Simulation summary

I4/mcm CsN3(112) on P42/mnm TiO2(100); r2SCAN+rVV10 with HSE06 band edges; valence band offset Ev(CsN3) − Ev(TiO2) 0.540 eV; conduction band offset Ec(CsN3) − Ec(TiO2) 2.57 eV
MgAg(100) [Pm-3m] on Cu(100) [Fm-3m], coincidence cell 3; r2SCAN+rVV10; ideal work of separation 2.41 J m⁻²; shortest interatomic distance across the interface 2.44 Å; work function of MgAg minus that of Cu -0.504 eV
Al(100) [Fm-3m] on Gd2O3(110) [Ia-3], coincidence cell 2; r2SCAN+rVV10; shortest interatomic distance across the interface 1.78 Å; interface dipole (ID) 3.00 eV
Fm-3m Al(100) on Cmcm BaCu4S3(010), fit 2; r2SCAN+rVV10; shortest interatomic distance across the interface 3.42 Å; interface dipole (ID) 1.55 eV
2D heterostructure BiOCl/BiTeCl; r2SCAN+rVV10; binding energy Eb 9.71 meV Å⁻²; interface spacing 3.25 Å; interfacial dipole shift -0.0101 eV
film of Ir3Si on a-ZrO2; r2SCAN with HSE06 band edges (remark: a learned potential made the glass; doubtful); hole barrier height 3.27 eV
InSe(0001) [P-6m2]/Ba3Nb2O8(0001) [R-3m]; r2SCAN+rVV10 with HSE06 band edges; valence band offset Ev(InSe) − Ev(Ba3Nb2O8) 0.282 eV; conduction band offset Ec(InSe) − Ec(Ba3Nb2O8) -4.81 eV
Zn0.3125Cd0.6875Te/Hg0.375Zn0.125Cd0.5Te on Zn0.375Cd0.625Te(001); HSE06 + SOC; conduction band offset Ec(Hg0.375Zn0.125Cd0.5Te) − Ec(Zn0.3125Cd0.6875Te) -0.510 eV; valence band offset Ev(Zn0.3125Cd0.6875Te) − Ev(Hg0.375Zn0.125Cd0.5Te) -0.234 eV; calculated band gap Eg of Zn0.3125Cd0.6875Te 1.40 eV; calculated band gap Eg of Hg0.375Zn0.125Cd0.5Te 0.659 eV